Computed values

At the SCAN level, TaPt2Al3 (P4/mmm) shows a density of states within about 0.2 eV of the Fermi energy of 0.386 states/eV per atom.
According to DFT (PBEsol), Au3Ag (I4/mmm) has a density of states within about 0.2 eV of the Fermi energy of 0.273 states/eV per atom, a ⟨v_F⟩ of 12.22 10⁵ m/s, a Hill shear modulus of 30.54 GPa, a modulus of elasticity (Hill average) of 86.16 GPa, a second-order elastic constant C11 of 184.0 GPa and a second-order elastic constant C12 of 148.0 GPa.
According to DFT (PBEsol), tetragonal Mo₂B has a density of states within about 0.2 eV of the Fermi energy of 0.690 states/eV per atom.
According to DFT (PBEsol), tetragonal NiFe₃Cu₄ (P4̄m2) (remark: doubtful) has a density of states within about 0.2 eV of the Fermi energy of 0.691 states/eV per atom, a spin polarisation near the Fermi level of -46.39 % and a largest on-site spin moment of 2.662 Bohr magnetons.